First-principles data

At the PBEsol level, the P_C defect (site 4 of 7) in SnSi₆C₇ (R3m, No. 160) (P doping level: 4.76%) shows a calculated largest eigenvalue gap in the neighborhood of the Fermi level of 0.486 eV and a calculated HOMO-LUMO gap of 0.000 eV.

Experiment gives undoped TiO2 (phase not stated) a band gap of 3.05 eV (above 800 K). At the B3LYP level, F substituting for O (site 3 of 3) in TiO2 (C2221) (1 in 24) shows a calculated largest eigenvalue gap in the neighborhood of the Fermi level of 3.960 eV, a calculated HOMO-LUMO gap of 0.740 eV and a maximum atom-resolved spin moment of 0.239 μB.